DFT results

* Mg2CdZnO4 in R-3m, at 15 GPa: r2SCANh computed direct gap Eg,dir 3.646 eV
* Ga4Te3SSe2 in Cm: HSE06 mean S–neighbor distance (3 nearest neighbors) 2.358 Å, mean Te–neighbor distance (3 nearest neighbors) 2.658 Å
* Na2ZnSiTe4 in I-4, No. 82: GW (G₀W₀@r2SCAN) computed band gap 2.86 eV
* TaTi3C4 in Cmmm: HISS density of states within about 0.2 eV of the Fermi energy 0.141 states/eV per atom
* TaNi2Ga in P4/mmm, No. 123: HSE06 density of states within about 0.2 eV of the Fermi energy 0.521 states/eV per atom, ⟨vF⟩ 5.665 10⁵ m/s
* CdHgZnS3 in Cm, No. 8: PBEsol shear sound speed (polycrystalline) 1.926 km s⁻¹, θD from elastic constants 227.2 K
* InGa4P5 in R3m: HSE06 volume 21.4 Å³ per atom
* Zn2CoSn in P6_3/mmc, No. 194: r2SCAN B0 112 GPa
* MgPb2S2Se in I4/mmm, No. 139, at 8 GPa: PBEsol a 3.946 Å, lattice parameter c 16.64 Å, mass density 7.457 g/cc, ⟨dNN⟩ 2.645 Å, shortest Mg–X distance (X in the first shell) 2.487 Å, distance from magnesium to the furthest atom in its first coordination sphere 2.790 Å
* PNO in I212121, +1.6% uniaxial strain along [100], other dimensions held: RS-DDH computed band gap 8.18 eV
* TaRuCoZn in F-43m, No. 216: HISS longitudinal wave velocity of the polycrystalline aggregate 5.945 km s⁻¹, shear sound speed (polycrystalline) 3.378 km s⁻¹, θD from elastic constants 470.9 K
* Ta2Ga in I4/mmm, No. 139: rSCAN density of states within about 0.2 eV of the Fermi energy 0.767 states/eV per atom, ⟨vF⟩ 3.243 10⁵ m/s